According to DFT (r2SCAN), the Zr_La–H_i pair in hexagonal La2O3 (space group P-3m1, #164) (charge 0, C1 but nearly Cs symmetry, local vibrational mode: the highest of 5) (remark: the structure may be metastable in r2SCAN) has a harmonic wavenumber ν̃ of 1073 cm^-1, a harmonic frequency calculated in the 70-atom host supercell with one k-point of 1084 cm^-1 and a wavenumber ν̃ in the harmonic approximation for ²H on the defect's H site of 774 cm^-1.
At the rev-vdW-DF2 level, the band of the bend of OH bonded to Ga and In (mixed with the scissor of SiH2 bonded to two O; the 2nd highest in wavenumber of 5 such; one mode per cell) at the reacting site after the step O-SiH2(NEt2)* + H2O → O-SiH2(OH)* + HNEt2 (earlier: SiH2(NEt2)2 binds at O-H and loses NEt2 as HNEt2) on a-InGaZnO4 with 6.9 surface OH sites per nm² (1.2 nm² surface cell) (remark: such values missed their lab check in r2SCAN+rVV10; one small patch, and a learned potential made the glass; the product may have lower forms) shows a band position (harmonic approximation) of 941 cm^-1.
At the r²SCAN+rVV10 level, the band of the O-C stretch of CH3 bonded to O (mixed with the Hf-O stretch of O bonded to C and Hf; the higher in wavenumber of 2 such; one mode per cell) at the reacting site after the step O-Hf(OMe)3* + H2S → O-Hf(OMe)2(SH)* + MeOH (earlier: Hf(OMe)4 monomer binds at O-H and loses OMe as MeOH) on hydroxylated α-cristobalite SiO2(101) (single silanols, 4.9 OH/nm²) (1.6 nm² surface cell) (remark: such values missed their lab check in r2SCAN+rVV10; the product may have lower forms) shows a band position (harmonic approximation) of 1209 cm^-1 and a harmonic frequency ω of the deuterated analog (D for H) of 1205 cm^-1.
At the r²SCAN+rVV10 level, the band of the Si-N stretch of NH2 bonded to Si (mixed with the motion of the slab's own bonds; 4 modes per cell) at the reacting site before the step N-H* + SiMe3(NMe2) → N-SiMe2(NMe2)* + CH4 on β-Si3N4(0001) with surface densities of 6.0 nm⁻² for NH2 and 6.0 nm⁻² for NH (1.5 nm² surface cell) (remark: such values missed their lab check in r2SCAN+rVV10) shows an intensity-weighted average harmonic wavenumber of 836 cm^-1 and a harmonic frequency ω of the deuterated analog (D for H) of 794 cm^-1.